First-principles data

When GeSiN2O [Cm, No. 8] (under biaxial strain of -1.5% in the (001) plane) is calculated with DFT-PBE, the longest distance from O to its first shell of neighbours is 1.772 Å and the strain normal to the (001) plane is 0.358 %. We ran PBE+D3(BJ) on niobium pentoxide [P2_1/m, No. 11] (under uniaxial strain of +1.2% in the [100] direction) and found that its longest distance from O to its first shell of neighbours is 2.197 Å and its mean transverse strain is -0.376 %. When rhombohedral perovskite AlBiO3 (under uniaxial strain of +1.2% in the [0001] direction) is calculated with DFT-PBEsol (remark: doubtful), the longest distance from O to its first shell of neighbours is 1.981 Å. We ran DFT (r2SCAN) on barium metaplumbate [Imma, No. 74] and found that its longest distance from O to its first shell of neighbours is 2.177 Å. We ran DFT (r2SCAN) on sodium carbonate [C2/m, No. 12] (under biaxial strain of +1.5% in the (001) plane) and found that its longest distance from O to its first shell of neighbours is 1.290 Å and its strain normal to the (001) plane is -1.311 %. When ordered In0.5Ga1.5O3 [Cm, No. 8] (under uniaxial strain of +0.8% in the [001] direction) is calculated with DFT-PBE, the longest distance from O to its first shell of neighbours is 2.224 Å and the mean transverse strain is -0.261 %. When Li3Mn3SbO8 [C2/m] (+1.2% biaxial strain in the (001) plane) is calculated with DFT-PBEsol, the longest distance from O to its first shell of neighbours is 2.428 Å and the strain normal to the (001) plane is -0.575 %. We ran DFT (r2SCAN) on antimony pentoxide [P2_1/c, No. 14] (under biaxial strain of +0.8% in the (100) plane) and found that its longest distance from O to its first shell of neighbours is 2.150 Å and its strain normal to the (100) plane is -0.612 %.